Calculated properties

| Formula | System | Method | Remark | Result |
|---|---|---|---|---|
| amorphous gallium-zinc oxide (1:1 Ga:Zn) | O atom (bonded to 2 Ga and 1 Zn; 2.78 Å from the defect) at an O vacancy holding one H (charge +1; as H on metal; the missing O was bonded to 2 Ga and 1 Zn; nearest metals Zn at 1.9 Å, Ga at 2.0 Å, Ga at 3.1 Å, Zn at 3.3 Å and Zn at 3.5 Å) | r2SCAN meta-GGA | such values missed their lab check; a learned potential made the glass | nuclear quadrupole coupling constant C_Q of ¹⁷O 5.73 MHz; quadrupolar asymmetry 0.49 |
| amorphous indium gallium zinc oxide with an atomic ratio of In:Ga:Zn = 1:2:1 | O atom (bonded to 1 In and 2 Ga; 3.57 Å from the defect) at an O vacancy holding one H (charge -1; as H on metal; the missing O was bonded to 1 In, 1 Ga and 1 Zn; nearest metals In at 1.6 Å, Zn at 1.9 Å, Ga at 2.1 Å, Ga at 3.1 Å and Ga at 3.3 Å) | HSE06 on r²SCAN geometries | such values missed their lab check; a learned potential made the glass; it may ionize in a larger cell; metals trap two of the electrons, and in HSE06 such forms are almost never as stable as charge +1; includes a lasting rearrangement of the glass | nuclear quadrupole coupling constant C_Q of ¹⁷O 5.21 MHz |
| amorphous In-Ga-Zn oxide (In:Ga:Zn = 10:1:1) | O atom (bonded to 4 In; 2.74 Å from the defect) at an O vacancy (charge 0; the missing O was bonded to 4 In; nearest metals In at 1.4 Å, In at 2.1 Å, In at 2.2 Å, In at 2.5 Å and In at 3.8 Å) | LAK on r²SCAN geometries | such values missed their lab check; a learned potential made the glass; it may ionize in a larger cell | nuclear quadrupole coupling constant C_Q of ¹⁷O 0.68 MHz |
| amorphous indium gallium zinc oxide with an atomic ratio of In:Ga:Zn = 2:1:2 | O atom (bonded to 3 In and 1 Zn at 2.02 to 2.24 Å), undefected host, quenched structure no. 6 | r2SCAN meta-GGA | such values missed their lab check; a learned potential made the glass | nuclear quadrupole coupling constant C_Q of ¹⁷O 2.45 MHz; quadrupolar asymmetry 0.31 |
| amorphous In-Ga oxide (In:Ga = 1:1) | O atom (bonded to 3 In and 1 Ga at 2.01 to 2.29 Å), defect-free, quenched sample 8 | r2SCAN meta-GGA | such values missed their lab check; a learned potential made the glass | nuclear quadrupole coupling constant C_Q of ¹⁷O -2.75 MHz; quadrupolar asymmetry 0.75 |
| amorphous indium gallium zinc oxide with an atomic ratio of In:Ga:Zn = 4:1:1 | O atom (bonded to 3 In and 1 Ga; 3.12 Å from the defect) at an O vacancy holding one H (charge +1; as H on metal; the missing O was bonded to 3 In; nearest metals In at 2.1 Å, In at 2.3 Å, In at 2.5 Å, In at 3.1 Å and In at 3.2 Å) | LAK on r²SCAN geometries | such values missed their lab check; a learned potential made the glass; the sign means little, as η is near 1 | nuclear quadrupole coupling constant C_Q of ¹⁷O -1.84 MHz |
| amorphous In-Zn oxide (In:Zn = 5:1) | O atom (bonded to 3 In; 3.51 Å from the defect) at an O vacancy holding one H (charge -1; as H on metal; the missing O was bonded to 3 In; nearest metals In at 1.9 Å, In at 2.0 Å, In at 3.4 Å, In at 3.5 Å and Zn at 3.5 Å) | LAK on r²SCAN geometries | such values missed their lab check; a learned potential made the glass; it may ionize in a larger cell; metals trap two of the electrons, and in HSE06 such forms are almost never as stable as charge +1 | nuclear quadrupole coupling constant C_Q of ¹⁷O 2.71 MHz |
| am-In2O3 | O atom (bonded to 3 In at 2.13 to 2.26 Å), undefected host, quenched structure no. 5 | HSE06 on r²SCAN geometries | such values missed their lab check; a learned potential made the glass; the sign means little, as η is near 1 | nuclear quadrupole coupling constant C_Q of ¹⁷O 3.16 MHz |
| amorphous gallium-zinc oxide (1:5 Ga:Zn) | O atom (bonded to 1 Ga and 2 Zn; 2.82 Å from the defect) at an O vacancy holding one H (charge +1; as H on metal; the missing O was bonded to 2 Ga and 1 Zn; nearest metals Ga at 1.9 Å, Ga at 2.0 Å, Zn at 2.6 Å, Zn at 3.0 Å and Zn at 3.4 Å) | LAK on r²SCAN geometries | such values missed their lab check; a learned potential made the glass | nuclear quadrupole coupling constant C_Q of ¹⁷O 5.00 MHz |
| amorphous indium gallium zinc oxide with an atomic ratio of In:Ga:Zn = 1:3:6 | O atom (bonded to 1 Ga and 3 Zn; 3.29 Å from the defect) at interstitial H (charge +1; as a hydroxyl; nearest metals Ga at 2.2 Å, Zn at 2.3 Å, Zn at 2.3 Å, Zn at 2.7 Å and Zn at 2.8 Å) | r2SCAN meta-GGA | such values missed their lab check; a learned potential made the glass; includes a lasting rearrangement of the glass | nuclear quadrupole coupling constant C_Q of ¹⁷O 5.58 MHz; quadrupolar asymmetry 0.57 |
| amorphous indium gallium zinc oxide with an atomic ratio of In:Ga:Zn = 1:3:2 | O atom (bonded to 1 Ga and 2 Zn; to 1 In, 1 Ga and 2 Zn without the defect; 3.80 Å from the defect) at an O vacancy holding one H (charge -1; as H on metal; the missing O was bonded to 2 In, 1 Ga and 1 Zn; nearest metals Ga at 2.1 Å, In at 2.2 Å, Zn at 2.2 Å, In at 2.4 Å and Zn at 3.2 Å) | LAK on r²SCAN geometries | such values missed their lab check; a learned potential made the glass; it may ionize in a larger cell; metals trap two of the electrons, and in HSE06 such forms are almost never as stable as charge +1 | nuclear quadrupole coupling constant C_Q of ¹⁷O 2.17 MHz |
| amorphous In-Ga oxide (In:Ga = 1:2) | O atom (bonded to 1 In and 3 Ga; 3.41 Å from the defect) at interstitial H (charge +1; as a hydroxyl; nearest metals Ga at 2.2 Å, Ga at 2.4 Å, Ga at 2.7 Å, Ga at 2.7 Å and Ga at 2.8 Å) | HSE06 on r²SCAN geometries | such values missed their lab check; a learned potential made the glass; includes a lasting rearrangement of the glass | nuclear quadrupole coupling constant C_Q of ¹⁷O 3.06 MHz |
| amorphous indium gallium zinc oxide with an atomic ratio of In:Ga:Zn = 2:3:1 | O atom (bonded to 2 In and 1 Ga at 1.83 to 2.13 Å), undefected host, quenched structure no. 6 | HSE06 on r²SCAN geometries | such values missed their lab check; a learned potential made the glass | nuclear quadrupole coupling constant C_Q of ¹⁷O 5.22 MHz |
| amorphous indium-zinc oxide (1:1 In:Zn) | O atom (bonded to 2 In and 1 Zn; to 3 In and 1 Zn without the defect; 3.34 Å from the defect) at interstitial H (charge -1; as a hydroxyl; nearest metals Zn at 2.3 Å, Zn at 2.5 Å, In at 2.8 Å, Zn at 3.3 Å and In at 3.3 Å) | r2SCAN meta-GGA | such values missed their lab check; a learned potential made the glass; it may ionize in a larger cell; metals trap two of the electrons, and in HSE06 such forms are almost never as stable as charge +1 | nuclear quadrupole coupling constant C_Q of ¹⁷O 3.94 MHz; quadrupolar asymmetry 0.18 |
| amorphous Ga-Zn oxide (Ga:Zn = 2:1) | O atom (bonded to 2 Ga and 1 Zn at 1.82 to 1.98 Å), defect-free, quenched sample 4 | r2SCAN meta-GGA | such values missed their lab check; a learned potential made the glass | nuclear quadrupole coupling constant C_Q of ¹⁷O 6.17 MHz; quadrupolar asymmetry 0.73 |
| amorphous Ga2O3 | O atom (bonded to 3 Ga; 1.93 Å from the defect) at an O vacancy (charge +2; the missing O was bonded to 3 Ga; nearest metals Ga at 1.8 Å, Ga at 2.1 Å, Ga at 2.4 Å, Ga at 2.8 Å and Ga at 3.3 Å) | HSE06 on r²SCAN geometries | such values missed their lab check; a learned potential made the glass; the structure isn't a minimum in HSE06; includes a lasting rearrangement of the glass | nuclear quadrupole coupling constant C_Q of ¹⁷O 6.17 MHz |